Simulation summary

Q: What does PBEsol give for LaCo₂GeSi (space group No. 107)?
A: The ΔH_f is -0.62 eV per atom.

Task: estimate the PBE result for IrNi₃GeSi₃ (space group No. 6) (remark: doubtful: it includes the strain energy of another functional's geometry).
Answer: ΔH_f -0.46 eV per atom